We ran DFT-PBEsol on a substitutional vanadium impurity at the In site (4-fold site) in TlSe-type indium(II) telluride (1 in 16) and found that its total magnetization of the cell is 2 Bohr magnetons and its largest local spin magnetic moment μ_spin is 1.916 Bohr magnetons.
When a neutral Ag_La center in calcium lanthanum silver selenide (CaLaAgSe3) (Cmcm, No. 63) (36-atom cell, from the pure elements) is calculated with DFT-HSE06 (remark: doubtful: it includes the strain energy of another functional's geometry), the defect formation energy is 7.05 eV.
We ran DFT-PBEsol on dicalcium nitride hydride (Ca2NH) (Fd-3m, No. 227) and found that its Hill shear modulus is 43.31 GPa, its isotropic Young's modulus in the Voigt–Reuss–Hill (VRH) scheme is 104.5 GPa, its C11 is 107.6 GPa, its C12 is 34.97 GPa, its C44 is 48.69 GPa and its νH is 0.206.
We ran PET-OMat-S+D3(BJ) (machine-learned potential) on ordered Sb2Se0.5S0.5Te2 (Pm, No. 6) and found that its atomic volume is 29.5 Å³ per atom.
We ran vdW-DF2 on ordered Ga2SiSe0.5S0.5 (I-4, No. 82) and found that its calculated electronic band gap is 0.31 eV.
We ran DFT-HSE06 on MnCu2Ga (Fm-3m) (remark: doubtful: it includes the strain energy of another functional's geometry) and found that its ΔHf is -0.13 eV/atom.
When In2Al3GaAs4Sb2 (P1, No. 1) is calculated with DFT-r2SCAN, the volumetric mass density is 4.802 g/cm3, the average nearest-neighbor distance is 2.518 Å, the unit-cell edge length a is 7.288 Å, the b lattice parameter is 7.318 Å, the unit-cell parameter c is 7.324 Å and the mean bond length at the Al site for 4-fold coordination is 2.538 Å.
We ran r2SCAN+D3(BJ) on a Sb_Nb center in tantalum niobium molybdenum selenide (Ta2NbMoSe8) (P-6m2, No. 187) (1 in 4) (remark: doubtful: the cells may differ in a second way, such as a distortion that only some of them made, so their differences needn't come from the stated change) and found that its density of states N(E) averaged over approximately EF ± 0.4 eV is 0.433 states/eV per atom.
We ran HSE03 on the (001) face of intermetallic YIrGa (Pnma, No. 62) (11.5 Å film) and found that its calculated electronic band gap is 0.00 eV.
We ran DFT-PBEsol on intermetallic Sr2PdAg (P2_1/m, No. 11) (remark: without LO-TO splitting) and found that its highest-frequency Γ mode without LO–TO splitting is 139 1/cm.
When Sc2Bi3SbTe9 (Cm) is calculated with HSE06+D3(BJ), the calculated max. energy gap near EF is 1.341 eV and the calculated energy gap between occupied and unoccupied states is 1.341 eV.
We ran DFT-r2SCAN on a Ge_Sb center in Y3SbO7 (Cmcm, No. 63) (1 in 4) and found that its substitutional energy is 1.55 eV.
We ran DFT-r2SCAN on the (100) face of intermetallic Ti5Cu (Cmmm, No. 65) (4.0 Å film) and found that its vacuum work function is 3.70 eV.
We ran DFT-PBEsol on the (110) face of intermetallic NbW4 (C2/m, No. 12) (4.2 Å film) and found that its calculated electronic band gap is 0.00 eV.
We ran DFT-r2SCAN on ordered Cs2Zn0.5Cd0.5SbH (Pm, No. 6) and found that its excess enthalpy over a mechanical mixture of P21/m Cs2CdSbH and P21/m Cs2ZnSbH is 5.040 meV/atom.
Measurements on undoped Sb2Te3 (tetradymite, R-3m) find a band gap of 0.3 eV (298 K). We ran HSE12 on a Ga_Sb center in rhombohedral antimony tritelluride (R-3m, No. 166) (1 in 14) and found that its calculated max. energy gap near EF is 0.514 eV and its calculated energy gap between occupied and unoccupied states is 0.514 eV.
When Ag2V3S6Se (P-62m, No. 189) is calculated with SevenNet-0 (machine-learned potential) (remark: without LO-TO splitting), the highest-frequency Γ mode without LO–TO splitting is 400 1/cm.
We ran DFT-HSE06 on intermetallic Sc12TiAl3 (P4/mmm, No. 123) and found that its density of states N(E) averaged over approximately EF ± 0.4 eV is 0.985 states/eV per atom.
We ran DFT-HSE06 on a Se_As center (site 6 of 6) in GaAlBAs3 (Pm, No. 6) (1 in 24) and found that its calculated max. energy gap near EF is 1.229 eV and its calculated energy gap between occupied and unoccupied states is 0.000 eV.
When the (10-11) face of intermetallic Co2PdNi2 (R-3m, No. 166) (6.6 Å film) is calculated with DFT-PBEsol, the E_surf is 2.46 J m-2.
We ran DFT-HSE06 on an As_Te center in Mg3Se2Te (Cc, No. 9) (1 in 8) and found that its substitutional energy is 2.19 eV.
We ran TASK on a Pr_Ce center in cesium cerium copper sulfide (CsCeCuS3) (Cmcm, No. 63) (1 in 6) and found that its total magnetization of the cell is 1 Bohr magnetons and its largest local spin magnetic moment μ_spin is 1.515 Bohr magnetons.
We ran DFT-r2SCAN on Zr2HfTaC2N2 (C2/m) and found that its ΔHf is -1.41 eV/atom.
When ordered HgS0.4Se0.6 (Cm, No. 8) is calculated with PET-MAD-S 1.6 (machine-learned potential), the atomic volume is 28.3 Å³ per atom.